Simulation summary

compound; system; functional; remark; result
wurtzite AlN with 8.33% of the anions replaced by As; unstressed, Al48N44As4 simulation cell, collective (uniform) polarization switching through a layered hexagonal intermediate structure; DFT (PBEsol); not checked against measurements; "activation barrier for ferroelectric switching 322.6 meV per formula unit; energy of the polarization-reversed state with respect to the starting state, for a fixed dopant arrangement 0.0 meV per formula unit; half the switched polarization along c 124.6 μC cm⁻²"
zinc-doped Hf0.5Zr0.5O2 in the polar Pca2_1 phase, Zn on 3.12% of cation sites with compensating V_O on 1.56% of O sites; (111) film under +2% biaxial strain, one quasirandom Zr16Hf15ZnO63 supercell, lowest of the unconstrained polarization-reversal paths found, 32 f.u. reversed; HSE06 on r2SCAN+rVV10 geometries; not checked against measurements; activation barrier for ferroelectric switching 23.9 meV per formula unit
wurtzite ZnO with Mn on 25% of the cation sites; stress-free, one quasi-random Zn36Mn12O48 cell, uniform polarization reversal through the layered hexagonal structure; DFT-LDA; "not checked against measurements; an electronic state is unsure; a structure has almost no gap, so the k-mesh may be too coarse"; "activation barrier for ferroelectric switching 99.1 meV per formula unit; energy of the polarization-reversed state with respect to the starting state, for a fixed dopant arrangement -0.1 meV per formula unit"
Pca2₁ ZrO2 with Sc on 12.5% and Mo on 6.25% of the cation sites; fully relaxed at zero stress, one Zr26Sc4Mo2O64 special quasirandom structure, uniform switching path that exchanges the polar and spacer layers; r2SCAN+rVV10; "not checked against measurements; the band's highest image may be no saddle; another path to the same state is lower"; activation barrier for ferroelectric switching 69.2 meV per formula unit
wurtzite Al0.67Sc0.33N with As on 4.17% of the anion sites; stress-free, one quasi-random Al32Sc16N46As2 cell, lowest unconstrained path found for polarization reversal in 48 formula units; HSE06 on r2SCAN+rVV10 geometries; not checked against measurements; activation barrier for ferroelectric switching 57.7 meV per formula unit
wz-AlN with a cation-site Dy concentration of 25%; zero stress, one Al36Dy12N48 SQS supercell, best unconstrained minimum-energy path found for switching 48 f.u.; DFT-LDA; not checked against measurements; activation barrier for ferroelectric switching 64.4 meV per formula unit
polar orthorhombic ZrO2 (Pca2₁) with C on 1.56% of anion sites, charge-compensated by vacancies on 1.56% of O sites; mechanically free Zr32CO62 cell, single-domain switching, spacer layers turning polar and polar layers nonpolar; DFT (PBEsol); not checked against measurements; "activation barrier for ferroelectric switching 30.1 meV per formula unit; energy of the polarization-reversed state with respect to the starting state, for a fixed dopant arrangement 14.8 meV per formula unit; half the switched polarization along c 48.7 μC cm⁻²"
polar orthorhombic (Pca21) HfO2 with uncompensated vacancies on 3.12% of the O sites; (111) film at 0% biaxial strain, Hf32O62 cell, uniform polarization reversal with the polar and spacer layers swapping roles; DFT (PBEsol); "not checked against measurements; another path to the same state is lower"; activation barrier for ferroelectric switching 95.9 meV per formula unit
Pca2₁ ZrO2 with Zn on 6.25% and Mo on 6.25% of the cation sites; zero stress, single Zr28Zn2Mo2O64 SQS, homogeneous polarization switching via the tetragonal phase; r2SCAN meta-GGA; "not checked against measurements; probably an upper bound; the tetragonal structure is distorted"; activation barrier for ferroelectric switching 13.2 meV per formula unit
beryllium- and germanium-codoped wurtzite AlN, with 25% and 25% of cation sites occupied, respectively; zero stress, one Al24Be12Ge12N48 SQS supercell, best unconstrained minimum-energy path found for switching 48 f.u.; r2SCAN meta-GGA; not checked against measurements; activation barrier for ferroelectric switching 87.4 meV per formula unit
noncentrosymmetric orthorhombic Pca2₁ polymorph of Hf0.5Zr0.5O2; film orientation (011), biaxial strain -1%, one Hf16Zr16O64 SQS, switching path: uniform, polar ↔ spacer layer swap; HSE06 on r2SCAN+rVV10 geometries; not checked against measurements; activation barrier for ferroelectric switching 55.6 meV per formula unit
gallium-doped ZrO2 in the polar Pca2_1 phase, Ga on 6.25% of cation sites with compensating V_O on 1.56% of O sites; film orientation (001), biaxial strain 0%, one Zr30Ga2O63 SQS, switching path: uniform, polar ↔ spacer layer swap; r2SCAN meta-GGA; not checked against measurements; "activation barrier for ferroelectric switching 23.4 meV per formula unit; energy of the polarization-reversed state with respect to the starting state, for a fixed dopant arrangement 18.9 meV per formula unit; half the switched polarization along c 39.5 μC cm⁻²"
wurtzite GaN with Be on 16.7% of the cation sites and Si on 16.7% of the cation sites; stress-free, one quasi-random Ga32Be8Si8N48 cell, uniform polarization reversal through the layered hexagonal structure; r2SCAN meta-GGA; not checked against measurements; "activation barrier for ferroelectric switching 491.2 meV per formula unit; energy of the polarization-reversed state with respect to the starting state, for a fixed dopant arrangement 0.2 meV per formula unit; half the switched polarization along c 141.7 μC cm⁻²"
Pca2₁ HfO2 with Si on 6.25% and Sn on 6.25% of the cation sites; fully relaxed at zero stress, one Hf28Si2Sn2O64 special quasirandom structure, uniform switching path that exchanges the polar and spacer layers; DFT-LDA; "not checked against measurements; the polar phase is strongly distorted; the band's highest image may be no saddle"; activation barrier for ferroelectric switching 46.2 meV per formula unit
calcium- and titanium-codoped wurtzite Al0.67Sc0.33N, with 4.17% and 4.17% of cation sites occupied, respectively; zero stress, one Al28Sc16Ti2Ca2N48 SQS supercell, best unconstrained minimum-energy path found for switching 48 f.u.; r2SCAN+rVV10; "not checked against measurements; its saddle is one of uniform reversal"; activation barrier for ferroelectric switching 54.2 meV per formula unit
gallium- and yttrium-codoped wurtzite AlN, with 12.5% and 12.5% of cation sites occupied, respectively; zero stress, one Al36Ga6Y6N48 SQS supercell, best unconstrained minimum-energy path found for switching 48 f.u.; HSE06 on r2SCAN+rVV10 geometries; not checked against measurements; activation barrier for ferroelectric switching 65.4 meV per formula unit